Compound	Space group	Functional	Result
ThPt4Si (11-22) surface	P6/mmm	GGA-PBEsol	surface energy 1.51 J m-2
CdTe3	Im-3m	r2SCAN+rVV10, from the Fermi surface	average plasma frequency 7.90 eV
Ir2Si3Te3	R-3	r²SCAN	modulus of rigidity 77 GPa; Young modulus 189 GPa
K3SrSi8	P6/mmm	r²SCAN	heat of formation -0.04 eV per atom